First-principles data

| formula | case | functional | remark | result |
|---|---|---|---|---|
| polar o-phase (Pca21) HfO<sub>2</sub> (100) film with 6 layers of metal ions and vacuum on both sides | c-polar, 1×2 surface cell (51 Å²), clean faces, 2 Dy_Hf + 1 V_O, in the middle of the film | one-shot HSE06 on r2SCAN+rVV10 orbitals and geometries | not checked against measurements; the doped film is only metastable; includes a rearrangement of a face | Dy incorporation energy per Dy (bixbyite Dy<sub>2</sub>O<sub>3</sub> in, monoclinic HfO<sub>2</sub> out) 0.678 eV per Dy |
| freestanding anatase (I41/amd) TiO<sub>2</sub> (101) slab with 6 cation layers | 2×1 cell, bare, 2 Dy and 1 V_O per 39 Å² cell with Dy substituted for Ti, dopants in the outermost cation layer | r2SCAN on r2SCAN+rVV10 geometries | not checked against measurements | solution energy (taking up bixbyite Dy2O3 and giving off rutile TiO2) 0.683 eV per Dy; Δ(E<sub>vac</sub>,near − E<sub>vac</sub>,far) on doping (faces near to and far from the dopants) -1.23 eV |